monoclinic NH4PCl4 (C2/m)
functional: r2SCAN meta-GGA
magnetization M: 0.00 μB/atom

CsMoO2N (Pbcm)
functional: r2SCAN meta-GGA
D_calc: 4.34 g/cm³
formation energy with respect to competing phases: 63 meV/atom
cohesion energy: 5.02 eV atom⁻¹